Calculated properties

optB86b-vdW gives Pd₃Fe (R3̄m) (on the lattice of Ni3Fe) a density of states within about 0.2 eV of the Fermi energy of 1.037 states/eV per atom, a Fermi velocity averaged over the Fermi surface of 4.120 10⁵ m/s, a near-E_F spin polarization of 17.83 % and a largest atomic spin magnetic moment of 2.258 μ_B. As measured, unstrained Pd3Fe (Cu3Au type, Pm-3m) has an ordered moment of 2.72 μB (for Fe, ordered state).

DFT (PBEsol) predicts that SrPbZrNbO6 (P4mm) (at 5 GPa) has a density of states within about 0.2 eV of the Fermi energy of 0.370 states/eV per atom.

DFT (PBE) gives TiTaSiGe (Pmmm) (-3% biaxial strain in the (010) plane) a density of states within about 0.2 eV of the Fermi energy of 0.443 states/eV per atom, a strain energy E_s of 37.83 meV/atom and a ⟨σ_∥⟩ (tension positive) of -13.27 GPa.

LAK predicts that Fe₃AlGe (Pm3̄m) has a density of states within about 0.2 eV of the Fermi energy of 0.783 states/eV per atom, a near-E_F spin polarization of -61.79 % and a largest atomic spin magnetic moment of 2.500 μ_B.